DFT results

* intermediate of the gas-phase ligand exchange Ti(N(CH3)2)2Cl2 + AlH3 → TiH(N(CH3)2)2Cl + AlH2Cl, in the singlet state, with the new bonds and those yet to be cleaved: PW6B95-D3(BJ)//ωB97X-D3(BJ) (remark: not checked against measurements) enthalpy at 298 K relative to the separated reactants -99.5 kJ/mol
* WNi4 [I4/m], (101) top surface, current in that plane and perpendicular to [11-1], single crystal with fully diffuse surfaces: r2SCAN + a Boltzmann size-effect model (remark: not checked against measurements; its bulk resistivity comes from a calculation that missed its lab check) thin-film resistivity at 295 K (5 nm thick) 47.0 μΩ cm, thin-film resistivity at 295 K (10 nm thick) 38.8 μΩ cm, thin-film resistivity at 295 K (20 nm thick) 34.7 μΩ cm